Mg4IrAgGe2 in P-6m2 / HSE / cell volume per atom 18 A^3/atom
Sr2YAgSe4 in P2/m / DD-PBE0 / theoretical VBM–CBM gap 1.8 eV
Na6AsPS8 in Pm / r²SCAN / formation energy -1.0 eV/atom
InGaAl2Sb4 in Amm2 / LDA / theoretical VBM–CBM gap 0.2 eV
SrIrF6 in R-3 / SevenNet-l3i5 (machine-learned potential) / cell volume per atom 20 A^3/atom
Li4CdN2 in R-3m / GGA-PBEsol / formation energy -0.3 eV/atom
ScBiO3 in Cc, +3% biaxial strain in the (100) plane, other dimensions held / GGA-PBEsol / softest optical mode frequency at q = 0 (negative if unstable) 32.37 1/cm / relative permittivity εr (electronic contribution, averaged over directions) 5.695 / orientationally averaged refractive index in the long-wavelength limit 2.386
AuInSn in P63mc / r²SCAN / crystal density 9.782 g/cm^3 / average distance from each atom to its closest neighbor 2.836 angstrom / lattice parameter a 4.510 angstrom / c-axis lattice parameter 8.297 angstrom / minimum distance from Au to any other atom 2.824 angstrom
La2GaAl2Ge in P-6m2, +1% biaxial strain in the (0001) plane, other dimensions held / HSE / theoretical VBM–CBM gap 0.0 eV
Ba4SeS2Te in Pmmm / optB88-vdW / formation energy -2.2 eV/atom
Cu2B2STe2Se in C2 / LDA+U / theoretical smallest valence-to-conduction band gap at the same k-point 1.022 eV
Ag3VTe4 in P-43m / AM05 / C44 7.53 GPa / Poisson's ratio (Hill) 0.308 / polycrystalline longitudinal sound velocity 2.375 km s⁻¹ / transverse sound velocity vt of the polycrystalline aggregate 1.252 km s⁻¹ / Debye characteristic temperature from elastic data 131.8 K
CdPbPAs in R3m / GGA-PBEsol / formation energy 0.1 eV/atom
magnesium sulfide in R3m / r²SCAN+D3(BJ)-ATM / ε(0) 6; vs measured: MgS (rock salt, Fm-3m): static permittivity = 11
SO2Cl2 in Fdd2, at 4 GPa / rVV10 / cell volume per atom 17 A^3/atom
ScHfN2 in P4/mmm / GGA-PBEsol / average DOS within approximately ±0.2 eV of the Fermi level 0.215 states/eV per atom / average Fermi velocity 9.205 10⁵ m/s / direction-averaged Drude plasma frequency 6.912 eV / ωp (basal plane) 6.981 eV / c-axis unscreened plasma energy 6.772 eV / direction-averaged ρλ 10.33 10⁻¹⁶ Ω m²
HfV2AlIn3 in Fmm2 / HSE / cell volume per atom 18 A^3/atom
ZrNbAs in I4/mmm, +1.6% biaxial strain in the (001) plane, other dimensions held / HISS / average DOS within approximately ±0.2 eV of the Fermi level 0.454 states/eV per atom / E_strain 11.60 meV atom⁻¹ / average in-plane stress (σxx + σyy)/2 (tensile > 0) 6.047 GPa
InGeCrF6 in P3 / r²SCAN+rVV10 (remark: doubtful) / softest optical mode frequency at q = 0 (negative if unstable) 56.54 1/cm
InGa2AlSb2As2 in Cm, -3% uniaxial strain along [001] / LDA (remark: without LO-TO splitting) / top zone-centre optical mode 353 1/cm
Ba2ZrSnO6 in Fm-3m / HISS+SOC / frequency of the highest optical mode at Γ in the computed cell 818.8 1/cm
Cs3TaS2Se2 in Fmm2, +2% biaxial strain in the (001) plane / HSE / cell volume per atom 41 A^3/atom
Pb2Zn3S3Se2 in R3m / vdW-DF3-opt2 / formation energy -0.6 eV/atom
AgAu2In in P4/mmm / HSE / average DOS within approximately ±0.4 eV of the Fermi level 0.244 states/eV per atom / frequency of the highest optical mode at Γ in the computed cell 147.7 1/cm
strontium carbide in P42/mnm / vdW-DF3-opt1 / theoretical VBM–CBM gap 1.8 eV
BiSbS3 in P21/m / HSE / theoretical smallest valence-to-conduction band gap at the same k-point 1.605 eV
tin dioxide in Pnma / r²SCAN / crystal density 7.182 g/cm^3 / average distance from each atom to its closest neighbor 2.094 angstrom / lattice parameter a 7.804 angstrom / lattice parameter b 3.329 angstrom / c-axis lattice parameter 5.365 angstrom / avg. NN distance at the Sn site (7 neighbors) 2.142 angstrom; vs measured: SnO2 (P42/mnm): density = 7 g/cm³ (288 to 298 K)
Na2AsF5 in I4mm / HSE / softest optical mode frequency at q = 0 (negative if unstable) -92.25 1/cm
MoWO5 in I4mm / GGA-PBEsol / formation energy -1.9 eV/atom
NaCuInGaTe4 in I-4, on the lattice of AgCuInGaTe4 / HSE / theoretical smallest valence-to-conduction band gap at the same k-point 1.587 eV
vanadium disulfide in R3m / HSE06+D3(BJ) (remark: doubtful) / theoretical VBM–CBM gap 0.4 eV
BaY2Se3 in P-3m1, on the lattice of BaLa2Se3 / GGA-PBEsol / softest optical mode frequency at q = 0 (negative if unstable) 63.67 1/cm